Calculated properties

Formula & System & Functional & Density of states within about 0.2 eV of the Fermi level [states/eV per atom] & Mean Fermi velocity [10⁵ m/s] & Energy relative to the unstrained cell [meV/atom] & Mean in-plane stress, positive in tension [GPa] \\
\hline
rock-salt SnSb & +1% (001) biaxial strain & PBEsol & 0.470 & 13.03 & 2.234 & 1.540 \\